Calculated properties

GaBP2 (P-4m2)
functional: PET-OMAD-S (machine-learned potential)
G_Hill: 67.90 GPa
Hill Young's modulus E_H: 170.1 GPa
stiffness matrix element C11: 214.4 GPa
stiffness matrix element C12: 47.11 GPa
stiffness matrix element C13: 76.40 GPa
stiffness matrix element C33: 201.9 GPa

InAl2P2As (I-4m2)
functional: PET-OMAD-S (machine-learned potential)
G_Hill: 34.42 GPa
Hill Young's modulus E_H: 88.98 GPa
stiffness matrix element C11: 126.8 GPa
stiffness matrix element C12: 32.37 GPa
stiffness matrix element C13: 55.83 GPa
stiffness matrix element C33: 101.1 GPa

AlGa2 (Fm-3m)
functional: RPBE
G_Hill: 2.01 GPa
Hill Young's modulus E_H: 5.96 GPa
stiffness matrix element C11: 52.57 GPa
stiffness matrix element C12: 43.78 GPa
stiffness matrix element C44: 1.12 GPa
polycrystalline Poisson's ratio ν (Hill average): 0.479

TaMo3N4 (P-6m2)
functional: MACE-MPA-0 (machine-learned potential)
G_Hill: 181.2 GPa
Hill Young's modulus E_H: 471.0 GPa
stiffness matrix element C11: 615.5 GPa
stiffness matrix element C12: 257.4 GPa
stiffness matrix element C13: 254.1 GPa
stiffness matrix element C33: 780.5 GPa